## H1 Mg2 Sb1 (#129)
HSE06 hybrid DFT results
remark: doubtful: it includes the strain energy of another functional's geometry
formation energy: -0.24 eV per atom

## LiK2BiCl6 (R3)
HSE06 hybrid DFT results
formation energy: -1.65 eV per atom

## Cs2 Se3 Ti1 (#63)
r2SCAN meta-GGA results
formation energy: -1.51 eV per atom

## Ag4Si (Cmmm)
r2SCAN meta-GGA results
formation energy: 0.16 eV per atom